Compound, Space group, Method, ρ_calc [g/cm^3], Mean NN distance [Å], Cell parameter a [Å], Length of lattice vector c [Å], Average distance from the Ir site to its 11 nearest neighbors [Å]
TlIr2Li, No. 194, GGA-PBEsol, 15.08, 2.599, 4.364, 7.953, 2.753